Calculations on three-coordinated O vacancy next to the Sr dopant in the polar phase of HfO₂ (Δμ(O) = −4.5 eV) with VASP (PBEsol, Makov-Payne) (remark: Fermi level 2 eV below the conduction edge) yield a formation energy of 1.70 eV.
With HSE06, we obtain for F (CN = 4) neighboring Ge and Mg (ZrO₂ host, Δμ(O) = −3 eV) (remark: Fermi level 2 eV below the conduction edge) a formation energy of 1.64 eV.